* MgRuGa (110) surface (I4mm, no. 107), thickness t = 6.7 Å: HSEsol+SOC WF 4.2 eV
* CaRhGe2 (C2/m, no. 12), Cu at the Rh position (Cu_{Rh}), 1 of 8 replaced: DFT-HSE06 mean density of states in a window of roughly ±0.4 eV centred on EF 0.356 states/eV per atom